{"compound": "Ba2FeUO6", "space_group": "Fm-3m, No. 225", "system": "As(i) center", "method": "r2SCAN+U", "single-atom arsenic binding energy in the host [eV]": -4.58, "effective volume of one added arsenic atom [Å3]": 41.9, "net spin moment change of the simulation cell after inserting one arsenic atom [Bohr magnetons]": -3}
{"compound": "Sr2RhO3", "space_group": "Immm", "system": "interstitial As", "method": "DFT (r2SCAN)", "remark": "may include the filling of a band, with the framework broken", "single-atom arsenic binding energy in the host [eV]": -3.16}
{"compound": "NiPt3Si4", "space_group": "P21/m, No. 11", "system": "As(i) center", "method": "DFT (r2SCAN)", "remark": "with one Si atom pushed out of its site, with the framework broken", "single-atom arsenic binding energy in the host [eV]": -3.35}
{"compound": "Co2Al5", "space_group": "P63/mmc, No. 194", "system": "As(i) center", "method": "DFT (r2SCAN)", "single-atom arsenic binding energy in the host [eV]": -2.82, "effective volume of one added arsenic atom [Å3]": 20.7, "net spin moment change of the simulation cell after inserting one arsenic atom [Bohr magnetons]": 0.00}
{"compound": "GdYO2", "space_group": "P63/mmc, No. 194", "system": "As(i) center", "method": "DFT (r2SCAN)", "single-atom arsenic binding energy in the host [eV]": -0.47, "effective volume of one added arsenic atom [Å3]": 10.4, "net spin moment change of the simulation cell after inserting one arsenic atom [Bohr magnetons]": 0.07}
{"compound": "rock salt indium monoarsenide", "space_group": "Fm-3m, No. 225", "system": "As(i) center", "method": "DFT (r2SCAN)", "remark": "with the framework broken", "single-atom arsenic binding energy in the host [eV]": -0.82}
{"compound": "W5N6", "space_group": "P63/mcm, No. 193", "system": "As(i) center", "method": "DFT (r2SCAN)", "single-atom arsenic binding energy in the host [eV]": -5.14, "effective volume of one added arsenic atom [Å3]": 10.5, "net spin moment change of the simulation cell after inserting one arsenic atom [Bohr magnetons]": 0.00}
{"compound": "VMoC", "space_group": "P3m1", "system": "interstitial As", "method": "DFT (r2SCAN)", "remark": "with the framework broken", "single-atom arsenic binding energy in the host [eV]": -3.96}